First-principles data

Pb₃SiZr₅ in P6₃/mcm
functional: DFT-r2SCAN
incompressibility: 109 GPa

MnO₃Si in C2/c
functional: r2SCAN+U
incompressibility: 93 GPa
lab value: bulk modulus = 88 GPa (clinopyroxene HP-C2/c, high-pressure phase)